Simulation summary

According to r²SCAN+rVV10, Ta₃WSe₈ [Cm] has a ⟨V_Bader⟩(Ta) of 13.6 Å³, a ⟨V_Bader⟩(W) of 15.2 Å³ and a ⟨V_Bader⟩(Se) of 25.7 Å³. At the r2SCAN level, cubic Ti₂C shows a ⟨V_Bader⟩(Ti) of 13.2 Å³ and a ⟨V_Bader⟩(C) of 13.7 Å³. At the r2SCAN level, TlAgCd₂F₈ [Pmmm] shows a ⟨V_Bader⟩(Tl) of 14.5 Å³, a ⟨V_Bader⟩(Ag) of 17.9 Å³, a ⟨V_Bader⟩(Cd) of 14.1 Å³ and a ⟨V_Bader⟩(F) of 12.8 Å³. At the r2SCAN level, HfNb3V8 [P3m1] shows a ⟨V_Bader⟩(Hf) of 15.2 Å³, a ⟨V_Bader⟩(Nb) of 17.6 Å³ and a ⟨V_Bader⟩(V) of 14.4 Å³. At the r2SCAN level, LiRh₄In₃ [I4/mmm] shows a ⟨V_Bader⟩(Li) of 3.2 Å³, a ⟨V_Bader⟩(Rh) of 19.2 Å³ and a ⟨V_Bader⟩(In) of 15.0 Å³. At the r²SCAN+rVV10 level, K₂BaSrBr₆ [P2₁/c] shows a ⟨V_Bader⟩(K) of 23.0 Å³, a ⟨V_Bader⟩(Ba) of 28.1 Å³, a ⟨V_Bader⟩(Sr) of 19.3 Å³ and a ⟨V_Bader⟩(Br) of 46.6 Å³. According to r²SCAN+U+rVV10, MoO(OH) [P2₁/m] has a ⟨V_Bader⟩(Mo) of 13.3 Å³, a ⟨V_Bader⟩(O) of 13.5 Å³ and a ⟨V_Bader⟩(H) of 1.3 Å³. At the r²SCAN+rVV10 level, LaTl₅Po₄ [C2/m] shows a ⟨V_Bader⟩(La) of 24.8 Å³, a ⟨V_Bader⟩(Tl) of 34.8 Å³ and a ⟨V_Bader⟩(Po) of 47.1 Å³. At the r²SCAN+U level, MnP₂O₇ [P2₁/c] shows a ⟨V_Bader⟩(Mn) of 6.5 Å³, a ⟨V_Bader⟩(P) of 2.8 Å³ and a ⟨V_Bader⟩(O) of 14.9 Å³. At the r2SCAN level, Mn₅GeSi₂ [Amm2] shows a ⟨V_Bader⟩(Mn) of 11.7 Å³, a ⟨V_Bader⟩(Ge) of 15.9 Å³ and a ⟨V_Bader⟩(Si) of 15.1 Å³. At the r²SCAN+rVV10 level, Rb₂MgGeCl₆ [Fm3̄m] shows a ⟨V_Bader⟩(Rb) of 28.5 Å³, a ⟨V_Bader⟩(Mg) of 5.4 Å³, a ⟨V_Bader⟩(Ge) of 15.2 Å³ and a ⟨V_Bader⟩(Cl) of 31.2 Å³. At the r2SCAN level, Sc₉Al₃O₂ [P3̄m1] shows a ⟨V_Bader⟩(Sc) of 13.5 Å³, a ⟨V_Bader⟩(Al) of 35.3 Å³ and a ⟨V_Bader⟩(O) of 12.0 Å³. At the r2SCAN level, Na2CuSbS3 [P21/c] shows a ⟨V_Bader⟩(Na) of 9.7 Å³, a ⟨V_Bader⟩(Cu) of 14.8 Å³, a ⟨V_Bader⟩(Sb) of 24.1 Å³ and a ⟨V_Bader⟩(S) of 32.1 Å³. According to r2SCAN, Fe₃GaGe₂ [P6/mmm] has a ⟨V_Bader⟩(Fe) of 11.7 Å³, a ⟨V_Bader⟩(Ga) of 17.3 Å³ and a ⟨V_Bader⟩(Ge) of 17.3 Å³. At the r2SCAN level, Pd₅Ag₂Au₅ [C2/m] shows a ⟨V_Bader⟩(Pd) of 15.6 Å³, a ⟨V_Bader⟩(Ag) of 15.0 Å³ and a ⟨V_Bader⟩(Au) of 17.6 Å³. At the r2SCAN level, Cu₂PdSn [Pmmn] shows a ⟨V_Bader⟩(Cu) of 12.4 Å³, a ⟨V_Bader⟩(Pd) of 17.1 Å³ and a ⟨V_Bader⟩(Sn) of 16.9 Å³.